DFT results

A surface W atom (bonded to 10 W, and to N of the adsorbate; 0.1 Å above the adsorbate-free surface's top heavy atom; one of 2 alike) beside the adsorbed product of the step SiMe3* → SiMe2* + Me* (earlier: SiMe3(NMe2) dissociates at its bond to NMe2) on clean W(110) surface (adsorbate coverage of 0.88 per nm²) was studied in r2SCAN+rVV10 (remark: the product may have lower forms), where its min. W-W bond distance equals 2.68 angstrom, its maximum W–W bond length equals 3.25 angstrom and its W(surface)-N(adsorbate) bond distance equals 2.21 angstrom.